Calculated properties

Crystal, Space group, Case, Method, Remark, Result
At2Sn, -, freestanding sheet, r2SCAN, -, a 4.598 Å; thickness t measured between outermost atomic centres 3.858 Å
BiGaGe3Te6, Cm, "neutral Cu interstitial, 33-atom cell", r2SCAN+rVV10, -, density of states within about 0.4 eV of the Fermi energy 0.295 states/eV per atom
CrGeV6, Pm-3, "neutral vanadium-on-Cr antisite defect, 32-atom cell, from the pure elements", PBEsol, -, E_form 0.1 eV
(100)-oriented Sc4Se3Si surface, I4/mmm, 10.8 Å film, HSE06, -, density of states within about 0.2 eV of the Fermi energy 0.304 states/eV per atom
(10-11)-oriented Nb7Rh6 surface, R-3m, 4.4 Å film, r2SCAN, -, work function 4.1 eV
stannite-type copper cobalt tin selenide, -, "Pb dopant on a Cu site, 1 in 8", SCAN+rVV10, doubtful: it includes the strain energy of another functional's geometry, substitutional energy 1.2 eV
Mg3Sc12Zr, P4/mmm, "Hf dopant on a Sc site (site 2 of 5), 1 in 24", r2SCAN+SOC, -, density of states within about 0.4 eV of the Fermi energy 1.442 states/eV per atom
Ag2S4SnSr, I222, -, r2SCAN, -, enthalpy of formation -0.9 eV atom⁻¹